First-principles data

r2SCAN with HSE06 band edges predicts that N at an interstitial site (N_i) in zinc(II) selenide (optimal growth conditions for doping, N at -1.03 eV on a chemical-potential scale where the pure element is 0) (remark: a lower state may be missing; not checked against measurements) has an E_f(q = +2, E_F = E_VBM) of 4.63 eV. PBEsol on r2SCAN+rVV10 geometries predicts that a freestanding (101)-oriented tetragonal ZrO2 (P42/nmc) thin film with a thickness of 6 cation layers (indexed on a 3.6 × 3.6 × 5.2 Å cell, with 2 H2O taken up on each face, doped with 2 Gd for Zr and 1 O vacancy per 45 Å² cell, dopants in the outermost cation layer) (remark: not checked against measurements) has a solution energy relative to bixbyite Gd2O3 and monoclinic ZrO2 of -0.712 eV per Gd. r2SCAN+rVV10 predicts that the etch step (*Si)2(*SiH)Si• + ClF3(g) → (*Si)2(*SiH)SiF + ClF2(g) (the dangling bond taking F from ClF3) on Si(100)-2×1 with the dangling bond of every dimer atom saturated by one H (1.18 nm² supercell) (remark: a structure isn't fully relaxed; its k-points omit Γ, so the gap may be too wide) has a vacuum-referenced energy of the slab's highest occupied state after reaction and desorption of any volatile product of -5.44 eV and an E_LUMO − E_vac of the slab (after the step, any gaseous product desorbed) of -3.79 eV. RPBE on r2SCAN+rVV10 geometries gives a ferroelectric o-phase (Pca21) Hf0.5Zr0.5O2 (001) layer between two grounded W (110) contacts (8 cation planes thick, ordered alloy, bcc W strained to fit the film, abrupt single-domain model, polarization counted from cubic fluorite, with Zr in place of all the outermost cations at its top interface) (remark: not checked against measurements) a Φ_Bn(P↑) − Φ_Bn(P↓), averaged over both interfaces of 0.02 eV and an up-polarity energy with respect to down polarity of -0.02 J/m^2. ωB97M-V/SMD//B3LYP-D4 gives HF-mediated Al–Sb bond scission in the AlSb model cluster Al(OH)2(H2O)-SbH2 in water (3 additional explicit waters, etchant concentration 1 mol/L, via initial coordination of the entering group to the metal) (remark: this method missed its lab check; the metal has fewer neighbors than in many solids, so may react far more easily than its film; the metal may hold too few waters; ωB97M-V's barriers on metals are below measured ones) a thermal enthalpy contribution to the Gibbs free energy of activation at 25 °C of -0.4 kJ mol⁻¹ and an entropy correction (-TΔS) to the Gibbs activation energy at 25 °C of 2.1 kJ mol⁻¹. B2GP-PLYP-D3(BJ)//ωB97X-D3(BJ) gives gaseous NiMe2(tmeda) (name: dimethyl(tetramethylethylenediamine)nickel) (remark: not checked against measurements; spin-contaminated) a vertical ionization potential of 6.30 eV and an adiabatic ionization energy of 6.30 eV. r2SCAN+rVV10 predicts that a neutral In atom on Al's site in H-covered AlN(000-1) (H on three top atoms in four, 1.00 nm² cell) (remark: this method missed its lab check) has an E_seg(6→2), negative = favourable of -0.19 eV and a segregation energy from the sixth to the fourth atomic layer, negative if favourable of -0.14 eV. PBEsol + harmonic transition-state theory on rescaled r2SCAN geometries and vibrations predicts that I migration by the interstitial mechanism in IrAl [Pm-3m] (remark: not checked against measurements; the real crystal is probably full of vacancies, unlike this ideal one; the small cell strains the interstitial, raising its energy; the small cell strains the saddle, raising its energy; most of the impurity would be trapped at vacancies, so a measured diffusivity would be lower) has a log₁₀[D(100 °C)/(m² s⁻¹)] of -22.9, a log₁₀[D(400 °C)/(m² s⁻¹)] of -15.7, a log₁₀[D(800 °C)/(m² s⁻¹)] of -12.4, an Arrhenius activation energy E_a of diffusion at 400 °C of 1.19 eV and a log10 D_0 (D_0 in m²/s, T = 400 °C) of -6.9. B3LYP-D4/C-PCM predicts that the second transition state in the aqueous cleavage of the B-O bond of B(OH)2-OSi(OH)3 (a cluster model of borosilicate glass) by OH⁻ (4 further explicit waters, etchant at 1 mol/L, associative path; at this point: B-O breaks) has a B–O distance to the leaving group of 2.059 Å and an imag. freq. (abs. value) of 241 cm^-1. HSE06 on r2SCAN geometries gives a Zn atom (bonded to 3 O and 1 H; to 4 O without the defect; 1.63 Å from the defect) at an O vacancy holding one H (charge -1; as H on metal; the missing O was bonded to 3 Zn; nearest metals Zn at 1.7 Å, Zn at 1.7 Å, Zn at 2.8 Å, Zn at 3.1 Å and In at 3.1 Å) in amorphous In-Zn oxide (In:Zn = 1:2) (remark: such values missed their lab check; a learned potential made the glass; it may ionize in a larger cell; metals trap two of the electrons, and in HSE06 such forms are almost never as stable as charge +1; includes a lasting rearrangement of the glass) a ⁶⁷Zn NMR quadrupolar coupling parameter C_Q of 10.1 MHz. detailed balance with unit sticking on RPBE//rev-vdW-DF2 gives SiI2 adsorbed on Mo/Si-terminated tetragonal MoSi2(110) (remark: the same calculation in rev-vdW-DF2 missed its lab check on binding energies; some starts fell apart, so it may be short-lived) a common logarithm of the desorption rate coefficient k_des in s⁻¹ at 200 °C of -4.2, a common logarithm of the desorption rate coefficient k_des in s⁻¹ at 300 °C of -0.6 and a common logarithm of the desorption rate coefficient k_des in s⁻¹ at 400 °C of 2.0. r2SCAN+rVV10 gives BCl3 adsorbed on a free monolayer of MoSe2 (coverage 0.66 per nm², intact) a slab deformation energy of 0.00 eV, a molecular deformation energy on adsorption of 0.00 eV, an adsorbate-surface interaction energy E_int at the adsorbed geometry of -0.36 eV, a nonlocal vdW term of the adsorption energy of -0.27 eV, a change in zero-point energy upon adsorption of 0.01 eV and a highest harmonic vibrational frequency of the adsorbate of 940 cm^-1. DFT (PBEsol) gives F randomly substituted for N in ditantalum nitride [P-3m1] (concentration 9% on the nitrogen sublattice, 3.0 per 100 sites overall) (remark: many defects may have changed form on relaxing) a density ρ of 15.6 g cm⁻³ and a (V − V_perfect)/V_perfect at equal number of lattice sites (uncertainty ≥ 0.5 pp) of 1.0 %. DFT (r2SCAN) predicts that tin [I4_1/amd] (A5-type structure, uniaxial tensile stress along [001], all other stress components zero) (remark: past the first instability in r2SCAN) has a stored elastic energy at 20% elongation of 102.6 meV/atom. optB88-vdW on rev-vdW-DF2 geometries predicts that an ordered monolayer of the carboxylic acid C7H6O2 (R-COOH → RCOO* + ½ H2, R = phenyl) on clean (001) surface of tetragonal, β-Mo2N-structured W2N (areal density 3.64 nm⁻², 2-molecule supercell) (remark: not checked against measurements; noisy by about 0.05 eV) has a work function of the surface without the monolayer of 4.23 eV. r2SCAN+rVV10 predicts that the band of the torsion of OH bonded to Si (one mode per cell) at the reacting site after the step O-SiMe3* + ZrCl4 → O-ZrCl3* + SiMe3Cl (earlier: SiMe3(NMe2) binds at O-H and loses NMe2 as HNMe2) on α-cristobalite SiO2(101) with a single-silanol density of 4.9 nm⁻² (1.6 nm² supercell) (remark: such values missed their lab check in r2SCAN+rVV10; the product may have lower forms) has a harmonic normal-mode frequency of 510 cm^-1 and a harmonic vibrational frequency upon H-to-D isotopic substitution of 361 cm^-1. ωB97M-V/SMD//B3LYP-D4 with no outer waters gives aqueous [Zr(C6H5O7)(H2O)5]⁺ (square antiprismatic, singlet, ligand bound by 1 alcohol O and 2 carboxyl O, protonated at carboxyl O; ligand, in any protonation state: citrate) an energy of the highest occupied molecular orbital of -9.853 eV, a LUMO energy level (E_LUMO, potentially a diffuse state) of 0.464 eV, a gas-to-solution transfer energy (continuum solvent model) of -524.5 kJ mol⁻¹ and an electric dipole moment μ (centre-of-mass origin) of 28.20 D. optB88-vdW//rev-vdW-DF2 predicts that the reaction Ru(cod)(CO)3* → Ru(CO)3* + cod* on Ru(0001) precovered with 7.5 CO per nm² (1.59 nm² cell, cod: 1,5-cyclooctadiene) (remark: the same calculation in rev-vdW-DF2 missed its lab check on clean surfaces' barriers; a ligand is bound by another atom than usual; only an estimate, as no saddle converged) has an activation energy from the adsorbed reactant of 2.48 eV. r2SCAN ΔSCF on r2SCAN+rVV10 geometries predicts that an Al atom (bonded to 3 Cl, and to 2 O of the surface) of intact adsorbed AlCl3 on pristine am-Al2O3 surface (coverage = 0.90/nm2) (remark: not checked against measurements; one small patch, and a learned potential made the glass; partly dissociated, with a bond stretched by over 18%; a bond of the surface opens) has an Al 2p3/2 binding energy shift relative to Al bonded to 3 Cl in gas-phase AlCl3 of -1.47 eV, an initial-state contribution to the aluminum 2p3/2 chemical shift from aluminum with 3 bonded chlorine neighbours in AlCl3 vapour of -0.50 eV and an Al 2p3/2 final-state shift (screening part only) vs. Al bonded to 3 Cl in AlCl3(g) of -0.97 eV. r2SCAN with a full core hole predicts that an O atom (neighbours In at 2.01 Å (which has 5 O), In at 2.08 Å (5 O), In at 2.09 Å (6 O)) in amorphous In-Zn oxide (In:Zn = 5:1) (defect-free, quenched sample 1, 1 eV broadening, energy scale calibrated to ZnO's measured peak) (remark: not checked against measurements; a learned potential made the glass) has an O K-edge absorption cross section at the 1st of 4 peaks of 1.08 Mb, a peak absorption cross section at the oxygen K edge (2nd peak out of 4) of 0.86 Mb, a maximum cross-section of the 3rd of 4 peaks in the O K-edge absorption spectrum of 0.47 Mb and an O K-edge absorption cross section at the 4th of 4 peaks of 0.38 Mb. r2SCAN on HSE06 geometries predicts that a pair made of Zn on the In site and Ga on the In site (Zn_In–Ga_In) in cubic indium(III) oxide (charge 0, spin 1/2, on the In site with 6 O at a mean 2.18 Å and the In site with 6 O at a mean 2.19 Å, about C1 symmetry, nucleus: In with 6 O at 2.13 to 2.31 Å, 2.31 Å from the atom with the most spin) (remark: a lower, rearranged state exists) has a C_Q(¹¹⁵In) of 162 MHz and a site spin magnetisation (Voronoi-cell integration) of -0.005 electrons. PBEsol (partly with r2SCAN force constants) + T-matrix and Boltzmann transport predicts that Ge on the As site (Ge_As) in aluminum arsenide (1 × 10^20 defects per cm^3, each with charge +1 and 2 unpaired electrons, no phonon scattering by free carriers) (remark: the same calculation in r2SCAN missed its lab check on dopants that give free carriers; the defect's scattering is probably a little low; leaves out scattering by the defect's spin or reorientation; rough, as its electronic state depends on the k-points; sensitive to a small gap between the defect's levels) has a defect contribution to the mean phonon scattering rate at 0.5 THz of 0.074 ns⁻¹, a defect contribution to the mean phonon scattering rate at 1 THz of 1.5 ns⁻¹, a defect contribution to the mean phonon scattering rate at 1.5 THz of 11 ns⁻¹, a defect contribution to the mean phonon scattering rate at 2 THz of 64 ns⁻¹, a defect contribution to the mean phonon scattering rate at 3 THz of 74 ns⁻¹ and a defect contribution to the mean phonon scattering rate at 4 THz of 71 ns⁻¹. LAK on r2SCAN geometries predicts that an O atom (of a hydroxyl; neighbours Zn at 2.01 Å (which has 4 O), Zn at 2.06 Å (4 O), Zn at 2.10 Å (4 O); H at 0.968 Å; 0.97 Å from the defect) at interstitial H (charge +1; as a hydroxyl; nearest metals Zn at 2.6 Å, Zn at 2.6 Å, Zn at 2.7 Å, Zn at 3.1 Å and Ga at 3.4 Å) in gallium zinc oxide (amorphous, 1 Ga per 5 Zn) (remark: such values missed their lab check; a learned potential made the glass; includes a lasting rearrangement of the glass) has a ¹⁷O NMR quadrupolar coupling parameter C_Q of -6.52 MHz and an electric field gradient asymmetry parameter of 0.27. HSE06 ΔSCF on r2SCAN+rVV10 geometries gives a C atom (bonded to 2 H and 2 C; one of 2 alike) of intact adsorbed BuNH2 on hydroxylated anatase TiO2(001), with 4.7 terminal OH per nm² (coverage 0.78 per nm²) (remark: not checked against measurements; the real surface's full reconstruction is left out; at best metastable, as a reacted form is lower) a core-level C 1s binding-energy shift (relative to C bonded to 2 H and 2 C in gaseous BuNH2, a mean over 2 such atoms) of -0.01 eV.